PbPd6Bi (Cmmm), Cmmm order by MACE-MPA-0 (machine-learned potential) -> bulk modulus K 129 GPa
rhombohedral Mn<sub>3</sub>Se<sub>6</sub>V (R-3, no. 148) by SevenNet-0 (machine-learned potential) -> ΔH<sub>f</sub> -0.46 eV per atom
rhombohedral AlLaS<sub>3</sub> (R-3c, no. 167), +3% uniaxial strain along [1-100] by HSE -> cell volume per atom 20.5 Å^3/atom
monoclinic BrGaN (C2/m, no. 12) by rVV10 -> lowest ω<sub>opt</sub>(Γ) (< 0 if imaginary) -37.34 cm⁻¹
monoclinic PbSe<sub>8</sub>Si<sub>5</sub> (C2/m, no. 12) by rVV10 -> ΔH<sub>f</sub> -0.07 eV per atom
hexagonal InPd<sub>3</sub>Sn<sub>2</sub> (P-6m2, no. 187), at 2 GPa by r²SCAN -> volume change -1.681 %
orthorhombic ordered Ge<sub>0.5</sub>Si<sub>0.5</sub>C (Pmm2, no. 25) by r²SCAN -> ΔH<sub>f</sub> 0.70 eV per atom
Ca2TeF2 (P-3m1), -1% biaxial strain in the (11-20) plane by r2SCAN+SOC -> calculated bandgap 1.69 eV
Pt6Ag2Zn (Fmmm), +2.4% biaxial strain in the (001) plane by HSE -> cell volume per atom 15.7 Å^3/atom
trigonal barium tetragermanate (BaGe<sub>4</sub>O<sub>9</sub>) (P321, no. 150), +0.8% biaxial strain in the (11-20) plane by rigid-ion Morse (force field) -> E(ε) − E(0) 0.841 meV per atom, average in-plane stress (σ<sub>xx</sub> + σ<sub>yy</sub>)/2 (tensile > 0) 1.190 GPa
Ti2Zr2O (P4/mmm) by HSE (remark: doubtful: it includes the strain energy of another functional's geometry) -> ΔH<sub>f</sub> -1.13 eV per atom
Y2O2Te (I4/mmm), +1% biaxial strain in the (110) plane by r²SCAN -> hole effective mass (harmonic mean over directions) 0.442 m0, E(ε) − E(0) 2.078 meV per atom, average in-plane stress (σ<sub>xx</sub> + σ<sub>yy</sub>)/2 (tensile > 0) 1.706 GPa
SrPbHf2O6 (Imm2) by r²SCAN -> CBM effective mass 0.47 m0
tetragonal BiFe<sub>2</sub>Pd<sub>9</sub> (I4/mmm, no. 139), at 5 GPa by SevenNet-0 (machine-learned potential) (remark: not the ground state) -> cell volume per atom 15.4 Å^3/atom
CdHgSSe (P3m1), -0.8% biaxial strain in the (0001) plane by HSE -> calculated minimum direct energy gap 0.746 eV
tetragonal CCr<sub>2</sub>PtW (P4/mmm, no. 123), +1% biaxial strain in the (001) plane, other dimensions held by PBEsol+SOC -> total magnetic moment per atom 0.00 Bohr magnetons per atom